Compound; Symmetry; Functional; Volume [Å³ per atom]
Au₂InZn₃; P-4m2; DFT-HSE06; 20.0